First-principles data

formula, case, functional, remark, result
amorphous InGaZnO4 of low density (5.53 g/cm³), "24 In atoms, defect-free, quenched sample 1", r2SCAN meta-GGA, not checked against measurements; a learned potential made the glass, "mean initial-state In 1s binding-energy shift (of the 11 bonded to 5 O, relative to the mean of all) 0.04 eV; mean initial-state In 1s binding-energy shift (of the 13 bonded to 6 O, relative to the mean of all) -0.03 eV"
amorphous In-Ga-Zn oxide (In:Ga:Zn = 3:1:2), "36 In atoms, defect-free, quenched sample 3", r2SCAN meta-GGA, not checked against measurements; a learned potential made the glass, "mean initial-state In 1s binding-energy shift (of the 17 bonded to 5 O, relative to the mean of all) 0.01 eV; mean initial-state In 1s binding-energy shift (of the 18 bonded to 6 O, relative to the mean of all) -0.02 eV"